Calculated properties

[MnBr(H2O)5]⁺ cation in water, geometry: octahedral, multiplicity: 6
functional: ωB97M-V/SMD//B3LYP-D4 with no outer waters
IAO charge on Mn: 1.41 e
Br ligand charge (IAO): -0.80 e
mean net charge per inner-sphere water molecule in the intrinsic atomic orbital basis: 0.08 e
intrinsic atomic orbital (IAO) charge of the most positive hydrogen: 0.432 e
Mn spin population: 4.80